Computed values

* Si₄Se₇S [P3m1, no. 156]: rVV10 K0 40 GPa
* Na₂ScSbSe₄ [P2/m, no. 10]: MACE-MPA-0 (machine-learned potential) volume 25.0 Å³/atom
* Mg₃RhGa₂ [Immm, no. 71], uniaxial strain ∥ [100]: -1%: HSE (remark: doubtful: it relaxed to a cell whose proportions differ from the given one's by over 8%) lowest Γ-point phonon frequency excluding acoustic modes (imaginary reported as negative) 74.38 cm^-1
* Hf₂TiVN [P4/mmm, no. 123]: HSE volume 15.9 Å³/atom
* BaPtTe [I4₁md, no. 109]: SCAN+rVV10 volume 28.2 Å³/atom
* Cu₃Ni₃Sn₂ [Fmmm, no. 69], +1.5% (100) biaxial strain: PET-OMat-S (machine-learned potential) volume 13.7 Å³/atom
* Rb₂MoOBr₅ [I4mm, no. 107]: GGA-PBEsol mh* (harmonic average over directions) 1.895 m_0, largest single-site spin moment (m_max) 0.438 μ_B
* RuAl₂ [Fm-3m, no. 225]: vdW-DF-C09 (remark: without LO-TO splitting) highest Γ-point phonon frequency 329 cm^-1
* La₂Ag₅PtAl₄ [Cmmm, no. 65]: PET-OMat-S (machine-learned potential) formation energy -0.42 eV per atom
* Ti₂Se₃ [R-3c, no. 167]: r²SCAN lattice parameter a 6.396 Å, c-axis length 17.56 Å, ρ_calc 5.329 g/cc, ⟨dNN⟩ 2.550 Å, minimum first-shell coordination distance d_min of Ti 2.550 Å, maximum distance from Ti to its first-shell neighbors 2.804 Å
* Ga2PSb [R3m], -2.4% biaxial strain in the (0001) plane: r²SCAN lowest Γ-point phonon frequency excluding acoustic modes (imaginary reported as negative) 40.51 cm^-1
* Fe₂CoZn [P4mm, no. 99]: WC density of electronic states g(E) within roughly 0.2 eV on either side of the Fermi level 0.824 states/eV per atom, average electron speed at the Fermi level 2.301 10⁵ m/s, spin polarization near the Fermi level -57.17 %, largest single-site spin moment (m_max) 2.580 μ_B
* Ag₄Al [Cmmm, no. 65]: HSE (remark: without LO-TO splitting) highest Γ-point phonon frequency 265 cm^-1
* CsBrF [I4/mmm]: PET-MAD-S 1.6 (machine-learned potential) volume 31.0 Å³/atom
* Ba₂ZnSeO₆ [Fm-3m, no. 225], +2.4% (001) biaxial strain, out-of-plane dimension fixed: r²SCAN (remark: without LO-TO splitting) highest Γ-point phonon frequency 603 cm^-1
* CrAs2 [C2/m], +4.5% uniaxial strain along [001]: r²SCAN volume 15.5 Å³/atom